crystal; symmetry; functional; remark; bulk modulus [GPa]
TiTaC; R3m; SevenNet-l3i5 (machine-learned potential); -; 157
W3Ir5; Amm2; GGA-PBEsol; -; 374
Pb3CdSTe3; Amm2; PET-OMAD-S (machine-learned potential); -; 29
ZrVGa; I4/mmm; PET-OMat-S (machine-learned potential); -; 124
Pb6SSe5; C2/m; HISS; -; 55
HfSeH2; R3m; LDA; -; 125
Cu2ZnI2Cl2; Cmm2; GGA-PBEsol; -; 30
Ga2S2Te; Cc; PET-MAD-S 1.6 (machine-learned potential); -; 31
NaLiH6PtO6; P3; MACE-MPA-0+D3(BJ) (machine-learned potential); -; 44
InAl3P2Bi2; Amm2; GGA-PBEsol; -; 56
MgAgVO4; I-4; GGA-PBEsol; -; 54
In4BP5; R3m; GGA-PBEsol; -; 73
Sc2N; I41/amd; PET-OMat-S (machine-learned potential); -; 111
Sc2Ru4BCSi2; Amm2; PET-OMat-S (machine-learned potential); -; 192
TiIrP; P-62m; PET-MAD-S 1.6 (machine-learned potential); -; 199
Sr2PtCu; R3m; MACE-MPA-0 (machine-learned potential); -; 22
WPt2Ni; I-4m2; GGA-PBEsol; -; 302
Ag3Au2Sn; C2; HSE06; -; 99
Au2Al2Se3S; P1; SevenNet-0 (machine-learned potential); -; 53
MoPd5; Cmmm; r²SCAN; -; 204
TiMo2Ru; I4/mmm; PET-MAD-S 1.6 (machine-learned potential); -; 177
In7PAs5Sb; R3m; PET-OMat-S (machine-learned potential); -; 47
A15 Nb3Ir; -; GGA-PBEsol; -; 241
NiHfN2; I41/amd; GGA-PBEsol; "not the ground state; doubtful"; 265